ordered In₀.₃₇₅Ga₀.₆₂₅Sb (P4̄m2), neutral vacant In site (site 2 of 2), 32-atom cell by r2SCAN → mean radial shift ⟨Δr⟩ of the defect's first neighbours (negative if inward) -0.419 angstrom, displacement d_max of the most displaced host atom 0.468 angstrom
Y₃TaPt₁₂ (P4/mmm), neutral vacant Pt site (site 2 of 5), 32-atom cell by r2SCAN → mean radial shift ⟨Δr⟩ of the defect's first neighbours (negative if inward) -0.060 angstrom, displacement d_max of the most displaced host atom 0.093 angstrom
ordered In₀.₁₂₅Al₀.₈₇₅N (Cm), neutral vacant Al site (site 2 of 5), 32-atom cell by r2SCAN → mean radial shift ⟨Δr⟩ of the defect's first neighbours (negative if inward) 0.244 angstrom, displacement d_max of the most displaced host atom 0.326 angstrom
Hf4O (R-3), neutral Hf vacancy (14-fold site), 30-atom cell by r2SCAN → mean radial shift ⟨Δr⟩ of the defect's first neighbours (negative if inward) 0.137 angstrom, displacement d_max of the most displaced host atom 0.158 angstrom
ordered Si₀.₅Ge₀.₂₅Sn₀.₂₅ (Pmm2), neutral vacant Si site (next to 2 Ge and 2 Si), under +1.5% of biaxial strain in the (001) plane ({001} on the underlying tetragonal axes), 32-atom cell by PBEsol → mean radial shift ⟨Δr⟩ of the defect's first neighbours (negative if inward) -0.345 angstrom, displacement d_max of the most displaced host atom 0.511 angstrom
Y₂Au₂Si₃ (P2₁/m), neutral antisite Au on the Si sublattice (3-fold site), 28-atom cell by r2SCAN → mean radial shift ⟨Δr⟩ of the defect's first neighbours (negative if inward) 0.103 angstrom, displacement d_max of the most displaced host atom 0.272 angstrom
ordered GaTe₀.₁₂₅Se₀.₆₂₅S₀.₂₅ (P3m1), neutral vacant Se site (site 5 of 5), 48-atom cell by r2SCAN+D3(BJ) → mean radial shift ⟨Δr⟩ of the defect's first neighbours (negative if inward) -0.302 angstrom, displacement d_max of the most displaced host atom 0.305 angstrom
W₂Ru₃Ir₃ (Pm), neutral vacant Ir site (site 2 of 3), 32-atom cell by r2SCAN → mean radial shift ⟨Δr⟩ of the defect's first neighbours (negative if inward) -0.023 angstrom, displacement d_max of the most displaced host atom 0.048 angstrom